Computed values

1. HfVSi (Fmmm, no. 69): SOGGA density of electronic states g(E) within roughly 0.4 eV on either side of the Fermi level 0.585 states/eV per atom
2. Ag₁₁CuSn₃Sb (Pmm2, no. 25), Li incorporated on the Ag sublattice (site 6 of 6), site fraction 1/22: optB88-vdW density of electronic states g(E) within roughly 0.4 eV on either side of the Fermi level 0.262 states/eV per atom
3. cubic perovskite BaNbO₃ (Pm-3m, no. 221): mBEEF (remark: doubtful) density of electronic states g(E) within roughly 0.4 eV on either side of the Fermi level 0.294 states/eV per atom
4. Hf₅Te₄ (I4/m, no. 87), La incorporated on the Hf sublattice (12-fold site), site fraction 1/15: r²SCAN density of electronic states g(E) within roughly 0.4 eV on either side of the Fermi level 0.582 states/eV per atom
5. Hf₂TaNb₃C₆ (P-3m1, no. 164), neutral vacant Nb site (site 2 of 2), 48-atom supercell: vdW-DF3-opt2 density of electronic states g(E) within roughly 0.4 eV on either side of the Fermi level 0.291 states/eV per atom
6. TaNbN₂ (P3m1, no. 156), Sn incorporated on the Nb sublattice (site 1 of 4), 8.33% Sn doping: HSE06 density of electronic states g(E) within roughly 0.4 eV on either side of the Fermi level 0.170 states/eV per atom
7. Co₆PdPtNi (Cm, no. 8): PBEsol density of electronic states g(E) within roughly 0.4 eV on either side of the Fermi level 1.104 states/eV per atom, spin polarisation near the Fermi level -59.66 %, maximum site-projected spin moment 1.726 Bohr magnetons, alloy formation enthalpy from the C2/m parent compounds Co₆Pt₂Ni and Co₆Pd₂Ni -1.079 meV atom⁻¹
8. Au4AgCu2Sn5 (P3m1), neutral Au vacancy (site 4 of 4), 36-atom cell: rev-vdW-DF2 density of electronic states g(E) within roughly 0.4 eV on either side of the Fermi level 0.392 states/eV per atom
9. V₁₃Pd₃ (Amm2, no. 38): vdW-DF3-opt1 density of electronic states g(E) within roughly 0.4 eV on either side of the Fermi level 1.054 states/eV per atom
10. CuPtSb (F-43m, no. 216): optB86b-vdW density of electronic states g(E) within roughly 0.4 eV on either side of the Fermi level 0.491 states/eV per atom
11. C15 LuRh2 (Fd-3m), Ru substituting for Rh, 1 in 16: r2SCAN+rVV10 density of electronic states g(E) within roughly 0.4 eV on either side of the Fermi level 0.695 states/eV per atom
12. W₂V₂S₇Se (P3m1, no. 156), neutral vanadium antisite on the W site (site 2 of 2), 36-atom supercell: r²SCAN density of electronic states g(E) within roughly 0.4 eV on either side of the Fermi level 0.215 states/eV per atom, spin polarisation near the Fermi level -23.53 %, total spin moment ms of the cell 5.692 Bohr magnetons, maximum site-projected spin moment 0.950 Bohr magnetons
13. HfZrTi₂N₄ (P4/mmm, no. 123): EV93 density of electronic states g(E) within roughly 0.4 eV on either side of the Fermi level 0.446 states/eV per atom
14. Sr2Zn6Sn3 (P31m), neutral Sr-on-Sn antisite, 33-atom cell: HSE06 density of electronic states g(E) within roughly 0.4 eV on either side of the Fermi level 0.209 states/eV per atom
15. Pt₅Zn₂Al (Pbam, no. 55), Ag incorporated on the Pt sublattice (next to 1 Al, 7 Pt and 4 Zn), site fraction 1/20: r2SCAN+SOC density of electronic states g(E) within roughly 0.4 eV on either side of the Fermi level 0.315 states/eV per atom
16. Ti₂Ir₂In (P4/mbm, no. 127): PBEsol density of electronic states g(E) within roughly 0.4 eV on either side of the Fermi level 0.665 states/eV per atom
17. tantalum monoboride (Cmcm, no. 63), Ag incorporated on the Ta sublattice, site fraction 1/14: WC density of electronic states g(E) within roughly 0.4 eV on either side of the Fermi level 0.257 states/eV per atom
18. YOs₂Si₂ (I4/mmm, no. 139), neutral Os antisite on the Si site, 25-atom supercell: BEEF-vdW density of electronic states g(E) within roughly 0.4 eV on either side of the Fermi level 0.582 states/eV per atom
19. Ru₃Rh (P-6m2, no. 187): HISS density of electronic states g(E) within roughly 0.4 eV on either side of the Fermi level 0.646 states/eV per atom
20. SrAg6Zn6 (C2/m), neutral Zn-on-Ag antisite (site 2 of 3), 26-atom cell: GAM density of electronic states g(E) within roughly 0.4 eV on either side of the Fermi level 0.320 states/eV per atom
21. L12 NbRh₃, Al incorporated on the Rh sublattice, 16.7% Al doping: HSEsol density of electronic states g(E) within roughly 0.4 eV on either side of the Fermi level 0.403 states/eV per atom
22. Pt₄ZnCd₂Al (Fmm2, no. 42): r2SCAN+SOC density of electronic states g(E) within roughly 0.4 eV on either side of the Fermi level 0.236 states/eV per atom
23. HfTi3As2P2 (P3m1): r2SCAN+SOC density of electronic states g(E) within roughly 0.4 eV on either side of the Fermi level 0.378 states/eV per atom
24. NbW2MoB4 (Amm2), neutral W vacancy, 24-atom cell: PBEsol (remark: doubtful: the average over energy may be far from the value at the Fermi level itself, and can even change the other way) density of electronic states g(E) within roughly 0.4 eV on either side of the Fermi level 0.347 states/eV per atom